At the r2SCAN+rVV10 level, a parallel bilayer of WSe2 in AbA BcB stacking (at -4% biaxial strain, sites lettered from the bottom, anions in capitals) (remark: not checked against measurements) shows a valence band maximum at the K point with respect to the top-surface vacuum level of -5.199 eV, a layer 1 contribution to the VBM (layers counted from the bottom) of 0.00 %, a layer 2 contribution to the VBM (layers counted from the bottom) of 100 %, an EC − E_vac,top at 0.53 of the Γ→K path of -3.774 eV, a CBM weight on layer 1 from the bottom of 55 % and a CBM weight on layer 2 from the bottom of 45 %.